crystal; space group; method; remark; mixing energy relative to In3Ga5As8 and In3Al5As8 in the Amm2 structure [meV atom⁻¹]
ordered In0.375Al0.375Ga0.25As; Pm, #6; DFT-r2SCAN; doubtful: it includes the strain energy of another functional's geometry; 0.267
ordered In0.375Al0.125Ga0.5As; Pm, #6; DFT-PBEsol; doubtful: it includes the strain energy of another functional's geometry; 0.591